Calculated properties

## InGaZnO4 in the amorphous phase, Ga atom (bonded to 4 O; 2.51 Å from the defect) at interstitial H (charge -1; as a hydroxyl; nearest metals Zn at 2.4 Å, Zn at 2.5 Å, Ga at 2.5 Å, Ga at 2.5 Å and In at 2.8 Å)
DFT-r2SCAN results
remark: not checked against measurements; a learned potential made the glass; metals trap two of the electrons, and in HSE06 such forms are almost never as stable as charge +1; without the cell's charged background, about 0.2 eV higher per unit of positive charge; with the core hole its sign may differ
initial-state Ga 1s core-level shift (CLS) from the mean Ga binding energy in the defect-free film: -0.26 eV
initial-state Ga 1s core-level binding energy shift relative to the same atom in the defect-free structure: 0.00 eV